tetragonal LaZr₂Pd₉ intermetallic in P4/mmm was studied in DFT-r2SCAN, where its resistivity times mean free path along worst axis equals 49.2 ×10⁻¹⁶ Ω m².
Within DFT-r2SCAN, monoclinic La₂AgIn₂ intermetallic in C2/m is found to have a states at the Fermi level per eV per atom of its element (La 5d) of 0.93, a states at the Fermi level per eV per atom of its element (La 4f) of 0.10, a states at the Fermi level per eV per atom of its element (Ag 4d) of 0.065, a states at the Fermi level per eV per atom of its element (In 5s) of 0.020 and a states at the Fermi level per eV per atom of its element (In 5p) of 0.69.
rhombohedral Na₃AgNp₃S₈ (sodium silver neptunium sulfide) in R3̄m was studied in DFT-r2SCAN, where its electron effective mass equals 14.00 electron masses.
Within DFT-r2SCAN, monoclinic SbP₄O₁₂ in C2/c is found to have an electrons per atom (filled shells, O 2p) of 4.7 and a band centre from the Fermi level (filled shells, O 2p) of -5.05 eV.
Ta2BSe2 in R-3m was studied in r²SCAN+rVV10, where its elastic constant (C11) equals 253 GPa, its elastic constant (C12) equals 62.4 GPa, its elastic constant (C13) equals 17.5 GPa, its elastic constant (C33) equals 60.4 GPa, its elastic constant (C44) equals 16.8 GPa and its elastic constant (C14) equals -5.7 GPa.
TiFeAl in Cmcm was studied in DFT-r2SCAN, where its log moment slope with log volume equals 2.18 and its hydrostatic bulk modulus equals 111 GPa.
tetragonal YPt₆Sb (yttrium platinum antimonide) in P4/mmm was studied in DFT-r2SCAN, where its colour CIELAB (L*) equals 79, its colour CIELAB (a*) equals 1, its colour CIELAB (b*) equals -3 and its colour CIELAB (C*) equals 3.
Within DFT-r2SCAN, trigonal Sr₂Ag₆Zn intermetallic in P3̄m1 is found to have an interband ε2 (3 eV) of 3.3 and an interband ε2 (5 eV) of 3.6.